Calculated properties

Crystal; Theory; Remark; Calculated Tauc gap [eV]; Refractive index at 633 nm
amorphous La58Sr42 oxide; r²SCAN with HSE06's shift; a learned potential made the glass; 4.37; 1.981
HfLaAlOx glass (Hf:La:Al = 62:28:10); r²SCAN with HSE06's shift; a learned potential made the glass; 5.52; 2.049